## clean wurtzite ZnO(10-10) surface, reaction MoO2Cl* → MoO2* + Cl* (further dissociation; following MoO2Cl2 → MoO2Cl* + Cl*; the grafted Mo is bonded to two O of the surface), 1.34 nm² supercell
ωB97M-V//r2SCAN+rVV10 results
remark: not checked against measurements
activation barrier: 0.47 eV
reverse barrier: 0.15 eV